Calculated properties

## Sc2ZrN3, (001) film, about 10 Å thick ({110} on the underlying cubic axes), with In for the outermost Sc
LDA results
density of states within about 0.2 eV of the Fermi level: 0.256 states/eV per atom

## RuTaGe (P-6m2, no. 187), (11-20) surface, 10.6-Å-thick slab
HSE06 results
density of states within about 0.2 eV of the Fermi level: 0.448 states/eV per atom

## PbInBa2P (P21/m, no. 11), (010) surface, 7.1-Å-thick slab
r2SCAN results
density of states within about 0.2 eV of the Fermi level: 0.806 states/eV per atom

## Al3Zn (C2/m, no. 12), (010) surface, 8.4-Å-thick slab
WC results
density of states within about 0.2 eV of the Fermi level: 0.419 states/eV per atom

## CuAg9 (P4/m, no. 83)
r2SCAN results
density of states within about 0.2 eV of the Fermi level: 0.261 states/eV per atom

## VTi2C2 (C2/m, no. 12), (001) surface, 16.6-Å-thick slab
HSE06 results
density of states within about 0.2 eV of the Fermi level: 0.407 states/eV per atom

## Ag8Y3 (C2/m, no. 12), (001) surface, 10.9-Å-thick slab
HISS results
density of states within about 0.2 eV of the Fermi level: 0.375 states/eV per atom

## Hf3C2N (P-3m1), (10-10) surface, 5.6 Å film
vdW-DF3-opt2 results
density of states within about 0.2 eV of the Fermi level: 0.584 states/eV per atom

## PdCo3 (I4/mmm, no. 139), (100) surface, 5.4-Å-thick slab
r2SCAN+rVV10 results
density of states within about 0.2 eV of the Fermi level: 0.925 states/eV per atom
spin polarisation near the Fermi level: -70.27 %
largest spin moment on one atom: 2.147 μB

## TiSi (Cmcm, no. 63), (010) surface, 4.7-Å-thick slab
r2SCAN results
density of states within about 0.2 eV of the Fermi level: 0.529 states/eV per atom

## Sn3ZnMg4 (P4/mmm, no. 123), (110) surface, 6.8-Å-thick slab
HSE06 results
density of states within about 0.2 eV of the Fermi level: 0.366 states/eV per atom

## MoW4Nb (Amm2, no. 38), (010) surface, 7.9-Å-thick slab
PBEsol results
density of states within about 0.2 eV of the Fermi level: 0.816 states/eV per atom

## InAg5Sr (I-4m2, no. 119), (100) surface, 3.6-Å-thick slab
PBEsol results
remark: doubtful
density of states within about 0.2 eV of the Fermi level: 0.460 states/eV per atom

## Ir2Nb2Mg (P4/mbm, no. 127), (100) surface, 7.6-Å-thick slab
HSEsol results
density of states within about 0.2 eV of the Fermi level: 0.657 states/eV per atom

## Al5CuPtCo (P4mm, no. 99), (110) surface, 4.0-Å-thick slab
r2SCAN+rVV10 results
density of states within about 0.2 eV of the Fermi level: 0.491 states/eV per atom
spin polarisation near the Fermi level: -9.54 %
largest spin moment on one atom: 1.250 μB

## SnWS3Te (Imm2, no. 44), (110) surface, 10.5-Å-thick slab
r2SCAN+rVV10 results
density of states within about 0.2 eV of the Fermi level: 0.189 states/eV per atom

## Cu2NiCo (P3m1, no. 156), (11-20) surface, 5.0-Å-thick slab
HSE06 results
density of states within about 0.2 eV of the Fermi level: 0.295 states/eV per atom
spin polarisation near the Fermi level: 12.03 %
largest spin moment on one atom: 2.182 μB

## W2Ta (C2/m, no. 12), (001) surface, 12.1-Å-thick slab
PBEsol results
density of states within about 0.2 eV of the Fermi level: 0.669 states/eV per atom

## BiAu2BaSb (P4/nmm, no. 129), (100) surface, 9.9-Å-thick slab
HSE06 results
density of states within about 0.2 eV of the Fermi level: 0.264 states/eV per atom

## Co2PtNi8 (C2/m), (100) surface, 18.4 Å film
r2SCAN results
density of states within about 0.2 eV of the Fermi level: 1.048 states/eV per atom
spin polarisation near the Fermi level: -72.83 %
largest spin moment on one atom: 2.187 μB

## USbS (P4/nmm, no. 129)
r2SCAN results
density of states within about 0.2 eV of the Fermi level: 0.777 states/eV per atom
spin polarisation near the Fermi level: 63.72 %
largest spin moment on one atom: 2.597 μB

## HfNbMn2 (Fm-3m)
PBEsol+SOC results
density of states within about 0.2 eV of the Fermi level: 0.823 states/eV per atom
largest spin moment on one atom: 0.290 μB
largest orbital moment on one atom, in size: 0.009 μB

## Al4AgLaGe2 (R-3m, no. 166)
LDA results
density of states within about 0.2 eV of the Fermi level: 0.231 states/eV per atom

## InCu8 (I4/mmm, no. 139), (100) surface, 3.9-Å-thick slab
HSE06 results
density of states within about 0.2 eV of the Fermi level: 0.225 states/eV per atom